Q: What does DFT (r2SCAN) give for RaMgSi (P4/nmm)?
A: The field gradient Vzz (Si) is 0.89 ×10²¹ V/m² and the field gradient's asymmetry (Si) is 0.00.